| Compound | System | Method | Remark | Result |
|---|---|---|---|---|
| SiClI$_3$* dissociation to SiI$_3$* + Cl* on the CoSi(100) surface exposing both Co and Si | - | harmonic transition-state theory on RPBE//rev-vdW-DF2 | an adsorbate has partly split | log10 of the forward rate constant in s⁻¹ (200 °C) 2.0; log10 of the forward rate constant in s⁻¹ (300 °C) 3.9; log10 of the forward rate constant in s⁻¹ (400 °C) 5.2 |
| a-InGaZnO$_4$ cooled at a rate of 270 × 10¹² K/s | O atom (bonded to 3 In and 1 Zn; 2.93 Å from the defect) at an O vacancy (charge 0; the missing O was bonded to 1 In, 1 Ga and 1 Zn; nearest metals Ga at 1.6 Å, In at 2.4 Å, Zn at 2.5 Å, Zn at 2.8 Å and In at 3.0 Å) | r2SCAN | such values missed their lab check; a learned potential made the glass; it may ionize in a larger cell | quadrupole coupling C_Q of ¹⁷O 1.70 MHz; field-gradient asymmetry η 0.33 |